{"compound": "Br-covered Cu(100) at a coverage of 1.0 Br atoms/nm², starting from the clean surface", "system": "1.01 nm² cell", "method": "RPBE//r2SCAN+rVV10", "remark": "r2SCAN+rVV10 missed its lab check on level shifts", "E_vac − EF [eV]": 4.40, "Φ(modified) − Φ(unmodified) [eV]": 0.05}
{"compound": "amorphous InGaZnO₄ with a surface OH concentration of 6.9 × 10¹⁴ cm⁻²", "system": "etch step *In + *OH + HBr(g) → *In-Br + H2O(g) (HBr turning OH into H2O, with its Br going to In), 1.16 nm² cell", "method": "r2SCAN+rVV10", "remark": "not checked against measurements; no saddle was found; one patch of a glass that a learned potential made; the barrier from the intact adsorbed state is unknown; the surface is metastable, as it has a lower form", "activation barrier from the start of the path [eV]": 0.00, "overall barrier including desorption (largest rise from any state to a later one) [eV]": 0.44}
{"compound": "amorphous oxide with a metal composition of In:Ga:Zn = 1:1:4", "system": "O atom (neighbours Ga at 1.86 Å (which has 4 O), Zn at 2.06 Å (5 O), Zn at 2.07 Å (4 O), Zn at 2.08 Å (4 O); 2.87 Å from the defect) at an O vacancy (charge +1; the missing O was bonded to 3 Zn; nearest metals Zn at 1.9 Å, Zn at 1.9 Å, Zn at 2.5 Å, Zn at 3.0 Å and Zn at 3.0 Å)", "method": "DFT-r2SCAN", "remark": "a learned potential made the glass; it may ionize in a larger cell; this form is never the stable one in HSE06", "atomic s spin population ρs in the PAW sphere [electrons]": 0.005, "p-projected spin density integrated over the atomic PAW sphere [electrons]": 0.032}
{"compound": "adsorbed nickel cluster of 2 atoms on clean ZrN(100)", "system": "lowest flat-lying form", "method": "r2SCAN+rVV10", "remark": "the program warned about an electronic state", "min. d(Ni–Ni), intracluster [Å]": 2.36, "shortest adsorbate–N(surface) distance [Å]": 1.83, "qB(cluster) [e]": -0.68, "cluster-projected net spin moment, Hirshfeld scheme [Bohr magnetons]": 0.8, "cluster/support interaction energy with the isolated cluster kept at its adsorbed geometry (positive for attraction) [eV]": 5.51}
{"compound": "atomic Cl adsorbed on fluorinated MgO(111), with 13.1 bridging F per nm²", "system": "coverage 1.09 per nm²", "method": "r2SCAN+rVV10", "d_min(Cl_ads···F_surf), nonbonded [Å]": 2.64}
{"compound": "rocksalt MgO with 1 Mg replaced by Be in a supercell of 16 formula units", "system": "stress-free, space group R3m, pseudocubic axes a ≤ b ≤ c, single domain at 0 K and fixed strain", "method": "DFT (LDA)", "remark": "not checked against measurements; r2SCAN+rVV10 misses the rise in permittivity seen in real (Be,Mg)O films", "large-signal εr (E ∥ c, ±1 MV/cm)": 9.95, "change in c-axis polarization on applying 1 MV/cm along c with the stiffer polarity [μC/cm²]": 0.79, "dielectric energy density at 1 MV/cm along the stiffer of the ±c directions [J/cm³]": 0.40, "P_ind (1 MV/cm, c axis, softer polarity) [μC/cm²]": 0.80, "dielectric energy storage density at 1 MV/cm along the more polarizable of the +c and −c directions [J/cm³]": 0.40}
{"compound": "gas-phase ion-pair formation e⁻ + GeMe(vinyl) → Ge(vinyl)⁺ + CH3⁻ + e⁻", "method": "PBE0-D3(BJ)//ωB97X-D3(BJ)", "remark": "not checked against measurements", "Eth (thermochemical, 0 K) [eV]": 9.64}
{"compound": "*SiH₂Cl₂ → *SiH₂Cl + *Cl over W(110)", "method": "harmonic transition-state theory on r2SCAN+rVV10//rev-vdW-DF2", "remark": "the same calculation in rev-vdW-DF2 missed its lab check on barriers; it probably has a faster way to split", "log10 k_fwd (s⁻¹) at 200 °C": 12.4, "log10 k_fwd (s⁻¹) at 300 °C": 12.5, "log10 k_fwd (s⁻¹) at 400 °C": 12.6, "log₁₀(k_−1/s⁻¹), reverse step, per site with θ = 1 for each reacting adsorbate, T = 300 °C": 4.6, "log10 of the reaction probability per incident gas molecule at 300 °C": 0.0}
{"compound": "gaseous Al(NH2)3", "system": "name: triamidoaluminium", "method": "B2GP-PLYP-D3(BJ)//ωB97X-D3(BJ)", "IE_v [eV]": 9.21}
{"compound": "orthorhombic GaPtCa", "space_group": "Pnma, no. 62", "system": "r2SCAN structure, axes b < a < c", "method": "PBEsol + Boltzmann transport with a constant relaxation time", "remark": "the same calculation in r2SCAN missed its lab check on Hall coefficients for a constant mean free path; the mean Hall coefficient's sign depends on the scattering that is assumed; so anisotropic that a polycrystal's value can lie far from the mean", "295 K ordinary Hall coeff. (low field, B along a, − for electrons, + for holes) [×10⁻¹⁰ m³/C]": 2.08, "ordinary Hall coefficient R0 at 295 K in a weak field parallel to b (negative for electron-like carriers) [×10⁻¹⁰ m³/C]": -0.679, "low-field ordinary Hall coeff. (295 K, B ∥ c, n-type negative) [×10⁻¹⁰ m³/C]": 0.970, "low-field ordinary Hall constant at 295 K, averaged over field directions (positive if hole-like) [×10⁻¹⁰ m³/C]": 0.791}
{"compound": "hexagonal IrAl₃", "space_group": "P6₃/mmc, no. 194", "system": "iridium atoms randomly occupying aluminum lattice sites, 6.2 per 100 lattice sites, or 8% of the Al sites", "method": "LDA on PBEsol geometries", "remark": "the perfect host distorts too; many defects may have changed form on relaxing", "DOS at EF [states/(eV atom)]": 0.25}
{"compound": "a free-standing (101) film of 6 cation layers cut from tetragonal (P42/nmc) HfO2", "system": "indexed on a 3.6 × 3.6 × 5.2 Å cell, bare, doped with 1 Y for Hf and 1 interstitial H per 45 Å² cell, dopants in the outermost cation layer", "method": "r2SCAN+rVV10", "remark": "not checked against measurements; the doped film is only metastable", "mean effective co-ordination number of yttrium": 6.8, "average Y bond length [Å]": 2.314, "average Bader charge on the yttrium atoms [e]": 2.27, "minimum Y–H distance [Å]": 3.11, "change in bond vectors far from the dopant atoms (mean) [Å]": 0.01}
{"compound": "surface reaction Hf(NH₂)Cl₃(ads) + H(ads) → Hf(NH₂)Cl₂(ads) + HCl(ads) on Hf/N-terminated HfN(100)", "method": "harmonic transition-state theory on optB88-vdW//rev-vdW-DF2", "remark": "the same calculation in rev-vdW-DF2 missed its lab check on barriers; the program warned about an electronic state; freeing the products takes more than this barrier; a much lower path may exist; probably too high; only an estimate, as no saddle converged; a reactant or product has no intact minimum", "lg(kf/s⁻¹) at 200 °C, site-normalised, unit coverages": -19.1, "lg(kf/s⁻¹) at 300 °C, site-normalised, unit coverages": -13.1, "lg(kf/s⁻¹) at 400 °C, site-normalised, unit coverages": -9.0}
{"compound": "clean TiN(100)", "system": "reaction Ru(EtCp)2 → C14H17Ru* + H* (by C-H scission, on the surface's metal atoms; Ru(EtCp)2 = bis(ethylcyclopentadienyl)ruthenium) at a full inhibitor layer of CF3COOH (bound by CF3COOH → C2O2F3* + ½ H2; 5.6 per nm²), 1.78 nm² cell, gas at 10 Pa", "method": "transition-state theory on r2SCAN+rVV10", "remark": "not checked against measurements; from a constrained structure, not a true saddle; with estimated vibrations", "Arrhenius activation energy for reaction from the adsorbed state (250 °C) [eV]": 4.05, "log10 of the prefactor of the reaction from the adsorbed state in s⁻¹ at 250 °C": 13.5, "log10 of the surface reaction rate constant relative to the adsorbed state, k in s⁻¹, T = 250 °C": -25.5, "log10 of the reaction probability at 250 °C": -37.8}
{"compound": "the gas-phase dissociative ionization e⁻ + AlCl2(NEtMe) → AlCl2⁺ + NEtMe + 2 e⁻", "method": "B2GP-PLYP-D3(BJ)//ωB97X-D3(BJ)", "remark": "not checked against measurements", "Eth (thermochemical, 0 K) [eV]": 11.80}
{"compound": "SiClI₂(ads) → SiI₂(ads) + Cl(ads) on CoSi(100) with mixed Co/Si termination", "method": "rev-vdW-DF2", "r(Cl···Si) of the scissile bond in the transition structure [Å]": 2.74, "ν_imag of the transition state (magnitude, slab frozen) [cm^-1]": 102, "Bader charge on the adsorbate in the transition state (net) [e]": -0.33, "ZPVE correction to the forward barrier height [eV]": -0.01}